rev-vdW-DF2 run on surface step HBr_ads → Br_ads + H_ads on tetragonal WSi2(112) (Si-terminated) with 6.4 Br per nm² preadsorbed, supercell area of 1.24 nm² (remark: the layer has a lower arrangement that the search missed; the surface itself rearranges) finished: Br-H bond length in the transition state (breaking bond) = 1.70 Å, TS imaginary mode frequency with a frozen slab (absolute value) = 642 cm⁻¹, transition-state net Bader charge of the adsorbate = -0.30 e, E_ZPE(TS) − E_ZPE(IS) = -0.10 eV